amorphous InGaZnO4 (cooled at 270 K/ps), O atom (bonded to 2 In and 2 Zn; to 1 In, 1 Ga and 1 Zn without the defect; 3.52 Å from the defect) at interstitial H (charge -1; as a hydroxyl; nearest metals In at 2.5 Å, In at 2.5 Å, In at 2.8 Å, Zn at 2.8 Å and In at 3.0 Å) by DFT (r2SCAN) (remark: such values missed their lab check; a learned potential made the glass; metals trap two of the electrons, and in HSE06 such forms are almost never as stable as charge +1; the sign means little, as η is near 1) => ¹⁷O quadrupole coupling constant (C_Q) 1.63 MHz, quadrupolar asymmetry 0.99